First-principles data

r2SCAN run on Be3PbO4 (P-62c, no. 190) finished: average electron effective mass = 1.84 m₀
PBE+D3(BJ) run on ordered W0.5Mo0.5S0.5TeSe0.5 (Pmn2_1, no. 31), +3.6% equibiaxial strain in (010), other strain components zero finished: average electron effective mass = 0.64 m₀
PBE+D3(BJ) run on MgCu2SnS4 (I-4), -0.75% uniaxial strain along [001] finished: average electron effective mass = 0.13 m₀
PBE+SOC run on ZrO2 (P42/nmc), at 5 GPa finished: average electron effective mass = 0.76 m₀
LDA run on ordered SnS0.6Se1.4 (Cm, no. 8), +2.4% (010) biaxial strain finished: average electron effective mass = 0.33 m₀
LDA run on ordered MgS0.8Se0.2 (I4/mmm, no. 139) (remark: doubtful) finished: average electron effective mass = 0.32 m₀
r2SCAN run on NbTaO5 (P2/m, no. 10), [001]–[010] shear strain: +0.75% (remark: doubtful) finished: average electron effective mass = 0.72 m₀
LDA run on 15R-ZnS (R3m, no. 160) finished: average electron effective mass = 0.15 m₀; vs experimental value: ZnS (hexagonal (C6v)): electron mass = 0.28 m_e (single crystal)
r2SCAN run on ordered Sn0.5Si0.5O2 (Pc, no. 7) finished: average electron effective mass = 0.57 m₀
RPBE run on ordered Ba0.5Sr0.5HfO3 (P4/mmm, no. 123) finished: average electron effective mass = 0.49 m₀
LAK run on α-quartz GeO2 (P3221), +1% biaxial strain in the (0001) plane finished: average electron effective mass = 0.39 m₀
GFN1-xTB (tight binding) run on CuAgBr2 (P3m1, no. 156), +0.5% (0001) biaxial strain finished: average electron effective mass = 0.51 m₀